First-principles data

Rb4MnBr6 (R-3c) was studied in r²SCAN+U+rVV10, where its splitting between the top valence band and the next same-spin band equals 0.00 eV.

Ba2CuCr2F14 (C2/c, monoclinic) was studied in r²SCAN+U, where its splitting between the top valence band and the next same-spin band equals 0.00 eV and its absolute energy difference between the majority- and minority-spin VBMs equals 0.59 eV.

Within r²SCAN+U, Na2Co(HPO3)2 (P212121) is found to have a splitting between the top valence band and the next same-spin band of 0.00 eV.

Rb6ZnCoO5 (Cm) was studied in r²SCAN+U, where its splitting between the top valence band and the next same-spin band equals 0.35 eV and its absolute energy difference between the majority- and minority-spin VBMs equals 0.16 eV.

AgSe2O5 (Pbcn, orthorhombic) was studied in DFT (r2SCAN), where its splitting between the top valence band and the next same-spin band equals 0.00 eV.

Within r²SCAN+rVV10, TlPbNpCl6 (P-31c, trigonal) is found to have a splitting between the top valence band and the next same-spin band of 0.00 eV and an absolute energy difference between the majority- and minority-spin VBMs of 1.82 eV.

Within r²SCAN+rVV10, K2LaNpS4 (P2/m, monoclinic) is found to have a splitting between the top valence band and the next same-spin band of 0.22 eV.

CsK2OsO4 (I-4m2) was studied in DFT (r2SCAN), where its splitting between the top valence band and the next same-spin band equals 1.56 eV.

K4Tl3MnO8 (C2/m, monoclinic) was studied in DFT (r2SCAN), where its splitting between the top valence band and the next same-spin band equals 0.86 eV.

Within DFT (r2SCAN), SrScCmO4 (Cmc21, orthorhombic) is found to have a splitting between the top valence band and the next same-spin band of 0.00 eV.

Within r²SCAN+U+rVV10, Cs2PbCrCl6 (I4/m) is found to have a splitting between the top valence band and the next same-spin band of 1.13 eV.

RaMn2O4 (P21/m, monoclinic) was studied in r²SCAN+U, where its splitting between the top valence band and the next same-spin band equals 0.28 eV.

Within DFT (r2SCAN), Li2Pb3PuS6 (C2/m, monoclinic) is found to have a splitting between the top valence band and the next same-spin band of 0.16 eV.

Within DFT (r2SCAN), KBa3IrO6 (R-3c) is found to have a splitting between the top valence band and the next same-spin band of 0.00 eV.

Ce3CI5 (P-1, triclinic) was studied in r²SCAN+U, where its splitting between the top valence band and the next same-spin band equals 1.14 eV.

T′-Sm2CuO4 (I4/mmm) was studied in DFT (r2SCAN), where its splitting between the top valence band and the next same-spin band equals 0.48 eV.

KPuO2(NO3)3 (C2/c, monoclinic) was studied in DFT (r2SCAN), where its splitting between the top valence band and the next same-spin band equals 0.00 eV and its absolute energy difference between the majority- and minority-spin VBMs equals 0.30 eV.

NaFeNbSe3 (P21/m) was studied in DFT (r2SCAN), where its splitting between the top valence band and the next same-spin band equals 0.04 eV.

GdDyH2Br4 (P-6m2, hexagonal) was studied in r²SCAN+rVV10, where its splitting between the top valence band and the next same-spin band equals 0.27 eV.

KFe(SeO4)2 (R-3, rhombohedral) was studied in r²SCAN+U, where its splitting between the top valence band and the next same-spin band equals 0.00 eV.

SrCmIO6 (P-31c, trigonal) was studied in DFT (r2SCAN), where its splitting between the top valence band and the next same-spin band equals 0.00 eV.

Within r²SCAN+U+rVV10, KFeCl4 (Pnna) is found to have a splitting between the top valence band and the next same-spin band of 0.00 eV.

MnAlGeO5 (Pnnm, orthorhombic) was studied in r²SCAN+U, where its splitting between the top valence band and the next same-spin band equals 0.22 eV.

Within r²SCAN+U, elpasolite Rb2NaFeF6 is found to have a splitting between the top valence band and the next same-spin band of 0.00 eV.